| Crystal | Symmetry | Method | States at the Fermi level [per eV per atom] |
|---|---|---|---|
| Ba6In2NF | Fm-3m, cubic | r2SCAN+rVV10 | 0.59 |
| TiNi14Al | P4/mmm, tetragonal | r2SCAN meta-GGA | 1.08 |
| LuAu3 | Pmmn | r2SCAN meta-GGA | 0.33 |
| Ca2Ag3F8 | C2/m | r2SCAN meta-GGA | 0.53 |
| Ba2Ag12In7 | P-6, hexagonal | r2SCAN meta-GGA | 0.29 |
| Au8In3Ga2 | C2/m, monoclinic | r2SCAN meta-GGA | 0.30 |
| Ca4AuSn3 | Pmm2 | r2SCAN meta-GGA | 0.58 |
| Ca2AuGa12 | P4/mmm | r2SCAN meta-GGA | 0.17 |
| La3InSn3 | C2/m, monoclinic | r2SCAN meta-GGA | 0.72 |
| Li4Yb3Ge2N6 | C2/m, monoclinic | r2SCAN meta-GGA | 0.097 |
| Y6AgAl5 | Cmmm, orthorhombic | r2SCAN meta-GGA | 0.45 |
| TaNb14W | Cmmm, orthorhombic | r2SCAN meta-GGA | 1.28 |
| EuPt4Ag | F-43m, cubic | r2SCAN meta-GGA | 0.94 |
| WCo2Ni | P4/mmm | r2SCAN meta-GGA | 0.44 |
| SrCa2Ga2 | P4/mbm, tetragonal | r2SCAN meta-GGA | 0.60 |
| BaYCu10 | Pmmm, orthorhombic | r2SCAN meta-GGA | 0.46 |
| Ba2YbAg5S6 | C2/m, monoclinic | r2SCAN meta-GGA | 0.42 |
| Pd2CuP | Pnma, orthorhombic | r2SCAN meta-GGA | 0.36 |
| Cu6GaSn | Pmm2, orthorhombic | r2SCAN meta-GGA | 0.28 |
| Nb6Mo5Ru | Immm, orthorhombic | r2SCAN meta-GGA | 0.55 |
| CaCu4As2 | R-3m, rhombohedral | r2SCAN meta-GGA | 0.19 |
| ScMg4Ag5 | P4/mmm | r2SCAN meta-GGA | 0.37 |
| ThSi2-type YbSi2 | - | r2SCAN meta-GGA | 0.38 |
| TiTeS | P3m1, trigonal | r2SCAN+rVV10 | 0.33 |
| Ca2RuIr3Ga4 | P-4m2 | r2SCAN meta-GGA | 0.45 |
| FrV2Cl8 | C2/m | r2SCAN+U+rVV10 | 0.64 |
| BaNb3Te3 | P21/m | r2SCAN+rVV10 | 0.35 |
| La2Pd2Pb | P4/mbm, tetragonal | r2SCAN meta-GGA | 0.52 |
| BaCuAl | P4/nmm | r2SCAN+rVV10 | 0.59 |
| Mn2FeIrP2 | Pmc21, orthorhombic | r2SCAN meta-GGA | 0.56 |
| CaYPdPt | Amm2 | r2SCAN meta-GGA | 0.42 |
| Sr2Pt3AlGe4 | P-4m2, tetragonal | r2SCAN meta-GGA | 0.36 |